DFT results

Crystal & Space group & System & Method & Remark & Result \\
\hline
clean RuAl(110) & - & C atom (in C2H6Si; bonded to 3 H and Si; one of 2 alike) of reacted SiMe3Cl (split into C2H6Si (on Ru), CH3 (on Ru) and Cl (on Al and Ru)), adsorbate coverage of 1.00 per nm² & RPBE ΔSCF on r²SCAN+rVV10 geometries & its lab check passed, but had no case like this; other products may be lower & C 1s core-level binding energy (CLBE, Fermi-level reference, aligned to one measured peak) 283.54 eV \\
SiCl₃N(CH₃)₂* dissociation to SiCl₂N(CH₃)₂* + Cl* on the CoSi(100) surface exposing both Co and Si & - & - & rev-vdW-DF2 & not checked against measurements; an adsorbed state has a lower form, perhaps behind a barrier & surface reaction energy ΔE, each adsorbate in its own cell -1.40 eV \\
monoclinic HfO2 & P21/c & Ba on Hf's site & DD-RSH-CAM & - & emission linewidth at 300 K for electron capture by the -1 charge state 0.85 eV \\
Al₆Re & Cmcm & Al self-interstitial & PBEsol + transition-state theory with r²SCAN vibrations & the same calculation in r2SCAN missed its lab check on diffusion in compounds & base-10 logarithm of the a-axis defect diffusivity in cm²/s at 300 °C -7.5 \\
Zr2Al3 & Fdd2 & r2SCAN structure, axes c < a < b & r²SCAN+SOC + Boltzmann transport with a constant mean free path & the same calculation in r2SCAN missed its lab check; so anisotropic that a polycrystal's value can lie far from the mean & apparent carrier density 1/(e·abs(⟨R_H⟩)) at 295 K 1.35 ×10²² cm⁻³; Hall mobility at 295 K normalized to a 1 nm mean free path 2.34 cm²/Vs \\
a-WO₃ surface (4.1 OH nm⁻²) representing the native oxide of tungsten & - & reaction O-H* + Hf(OtBu)4 → O-Hf(OtBu)3* + tBuOH (Hf(OtBu)4 = tetrakis(tert-butoxo)hafnium), surface cell area 1.46 nm², p = 10 Pa & transition-state theory on r²SCAN+rVV10 & this method missed its lab check on sticking probabilities; an upper limit; no saddle was found; one patch of a glass that a learned potential made & log10(r_net / s⁻¹) per site at 150 °C, competing reactions neglected 4.1; log10(r_net / s⁻¹) per site at 250 °C, competing reactions neglected 4.0; log10(r_net / s⁻¹) per site at 350 °C, competing reactions neglected 4.0; log10(r_net / s⁻¹) per site at 450 °C, competing reactions neglected 4.0 \\
C at the symmetric tilt GB in hcp Ru with boundary plane (10-12) and tilt axis [1-210] & - & interstitial segregant, 1.46 atoms/nm² of boundary & DFT-r2SCAN & - & min. C-Ru interatomic distance, d_min 1.99 Å; Bader charge of the C solute -0.86 e; grain boundary expansion relative to the clean boundary, measured along the boundary normal 0.07 Å \\
amorphous Al₂O₃ with 7.2 OH/nm² & - & reaction O-H* + MoO2Cl2 → O-MoO2Cl* + HCl at a full inhibitor layer of CF3COOH (bound by CF3COOH + OH* → C2O2F3* + H2O; 3.6 per nm²), surface cell area 1.11 nm², p = 10 Pa & transition-state theory on rev-vdW-DF2//r²SCAN+rVV10 & not checked against measurements; an unconfirmed saddle; one patch of a glass that a learned potential made; other bonds change too; the slab has a lower form; with estimated vibrations & log10(r_net / s⁻¹) per site at 250 °C, competing reactions neglected -9.8; log10(r_net / s⁻¹) per site at 400 °C, competing reactions neglected -7.7; log10(r_net / s⁻¹) per site at 550 °C, competing reactions neglected -6.4 \\
Mo((CH3)3CN)(N(CH3)2) adsorbed on Si-terminated tetragonal MoSi2(112) & - & - & rev-vdW-DF2 & this method missed its lab check & E_form using solid Mo and CH₄, NH₃ and H₂ gases as references 2.64 eV \\
3-layer stack of InSe in AbbA CaaC AccA stacking & - & stacking notation starts at the bottom, capitals mark anions & optB86b-vdW & not checked against measurements & interlayer spacing between layers 1 and 2 from the bottom (nearest atomic planes) 3.014 Å; interlayer spacing between layers 2 and 3 from the bottom (nearest atomic planes) 3.078 Å \\
RhClBr₂⁺ → Cl⁺ + RhBr₂ in the gas phase & - & - & ωB97M-V//ωB97X-D3(BJ) & not checked against measurements; a ground state's spin is unsure; the ion may have a lower form & 0 K dissociation energy 5.21 eV \\
SiBrI₃* → SiBrI₂* + I* on the Si-terminated tetragonal WSi₂(112) surface & - & - & rev-vdW-DF2 & this method missed its lab check & E_TS − E(gas-phase reactant) -2.10 eV \\
gas-phase dissociation NiCl2(SMe2) → NiCl2 + Me2S & - & - & r²SCAN-D4//ωB97X-D3(BJ) & not checked against measurements & energy required to break the bond at T = 0 K 1.18 eV \\
ferroelectric Pca2_1 Hf₀.₅Zr₀.₅O₂(001) film sandwiched between Mo(110) electrodes under short-circuit conditions & - & 8 cation planes thick, ordered alloy, bcc Mo strained to fit the film, abrupt single-domain model, polarization counted from cubic fluorite, with 1 O removed for each outermost cation at its top interface, polarized toward the top interface & r²SCAN+rVV10 & not checked against measurements & E_⊥ in the film (normal to the film plane, negative if opposing P) -5.8 MV/cm \\
gas-phase ion-pair formation e⁻ + SiMe2(NHMe) → SiMe(NHMe)⁺ + CH3⁻ + e⁻ & - & - & B2GP-PLYP-D3(BJ)//ωB97X-D3(BJ) & not checked against measurements & thermochemical reaction threshold ΔE(0 K) 9.67 eV \\
perovskite SrSnO3 & - & (001) film at -1% biaxial strain, space group P21/m & DD-PBE0 on r²SCAN+rVV10 geometries & not checked against measurements & calculated bandgap energy 4.29 eV \\
perovskite-type CaTiO₃ in which yttrium replaces 4 of the calcium atoms and aluminum replaces 4 of the titanium atoms in 8 formula units & - & single SQS, zero stress, space group P1, pseudocubic axes with a ≤ b ≤ c & DFT (LDA) & not checked against measurements; the perovskite cell's tilts and polarity may come from its cation order; the cell is polar, so this may be a frozen ferroelectric's response; includes local shifts around the defects & ionic polarization calculated from formal charges 1.2 μC cm⁻² \\
AlN in the amorphous state & - & reaction Al-N + H2 → Al-H + H-N of one molecule with one Al-N bond, for one 1.9 Å Al–N linkage taken as typical, its attacked Al having 4 bonds to N and its outgoing N bridging 4 Al at 112°, 116° and 121° to the linkage & r²SCAN+rVV10 & this method missed its lab check on reaction energies; a learned potential made the glass; other bonds change too; the search is unsure in glasses with a metal; the attacked bond doesn't fully break & energy change on reaction, starting from the free gas and the gas-free glass (negative when favoured) 0.69 eV \\
wurtzite Al0.67Sc0.33N with Hf on 12.5% of the cation sites and compensating vacancies on 4.17% of the cation sites & - & stress-free, one quasi-random Al24Sc16Hf6N48 cell & DFT (LDA) & - & longitudinal wave velocity along the c axis at constant electric displacement 7.02 km s⁻¹ \\
α-AlF3(11-20) & - & ligand transfer F* + Sn(acac)2 → acac* + SnF(acac), which hands acac to a top Al atom (originally bonded to 5 F), 1.39 nm² cell & RPBE//r²SCAN+rVV10 & r2SCAN+rVV10 missed its lab check on barriers; a higher saddle may lie on the way; a lower path may exist; the saddle may be that of another motion & barrier height measured from the adsorbed state 0.77 eV; transition-state energy relative to the separated reactants 0.61 eV; reverse barrier from an intermediate 0.70 eV \\
SnCl4 adsorbed on bare C54-TiSi2(001) & - & coverage 0.64 per nm², reacted: split into SnCl2 (on Si and Ti) and 2 × Cl (on Ti), 2 Sn-Cl bonds opened & r²SCAN+rVV10 & not checked against measurements; the thin slab distorts; the surface is metastable, as it has a lower form; other products may be lower & energy of reactive adsorption from the gas phase, negative for exothermic adsorption -6.63 eV \\
amorphous Si₃N₄ surface with 4.3 NH₂ nm⁻² and 4.3 NH nm⁻² & - & reaction [C5H8O2]H* + RuO4 → [C5H8O2]ORuO2(OH)* at a full inhibitor layer of pivalic acid (bound by tBuCOOH + NH2* → C5H9O2* + NH3; 3.4 per nm²), less one molecule per cell,, surface cell area 1.16 nm², p = 10 Pa & transition-state theory on HSE06-D3(BJ)//r²SCAN+rVV10 & not checked against measurements; an unconfirmed saddle; its edge-sharing tetrahedra may be unusually reactive; one patch of a glass that a learned potential made; the slab has a lower form; with estimated vibrations & log10(r_net / s⁻¹) per site at 150 °C, competing reactions neglected -5.0; log10(r_net / s⁻¹) per site at 250 °C, competing reactions neglected -4.0; log10(r_net / s⁻¹) per site at 350 °C, competing reactions neglected -3.3 \\
amorphous SiO2 with 4.1 Si-CH3 per nm² & - & etch step (*O)3Si(CH3) + HCl(g) → (*O)2SiCl(CH3) + *OH (HCl breaking the Si-O back bond), at the Si that starts bonded to O at 1.61, O at 1.64, O at 1.66 and C at 1.84 Å, whose 1.66 Å bond breaks, 1.45 nm² cell & transition-state theory on HSE06-D3(BJ)//r²SCAN+rVV10 with a ωB97M-V cluster correction & r2SCAN+rVV10 missed its lab check on barriers; may include the release of crowding strain; one patch of a glass that a learned potential made; one site of one small amorphous model & log10(r/s⁻¹) for barrier crossing per vacant site from the gas at 1 Torr and 25 °C -17.8; log10(r/s⁻¹) for barrier crossing per vacant site from the gas at 1 Torr and 250 °C -9.2; log10(r/s⁻¹) for barrier crossing per vacant site from the gas at 1 Torr and 600 °C -4.6; log10 of the forward rate constant (s⁻¹) at 25 °C, starting from the adsorbed reactant -14.1; log10 of the forward rate constant (s⁻¹) at 250 °C, starting from the adsorbed reactant -3.2; log10 of the forward rate constant (s⁻¹) at 600 °C, starting from the adsorbed reactant 2.6 \\
rutile TiO₂–ZrO₂ with (001) superlattice ordering & - & 1 and 1 cation planes in turn, stress-free, space group Cmc21, the ideal rutile cell's axes a ≤ b & r²SCAN+rVV10 & not checked against measurements & a-axis length 4.718 Å; lattice constant b 4.718 Å; c lattice parameter 3.155 Å; V_cell/Z 35.10 Å^3; largest cell-angle deviation Δθ_max from 90° 1.6 degrees \\